DFT results

VMn4Co14 [P-1, triclinic] by DFT (r2SCAN) => bulk modulus B 183 GPa
Lu2Te3 [R-3m] by DFT (r2SCAN) => G-modulus 13 GPa, E-modulus 32 GPa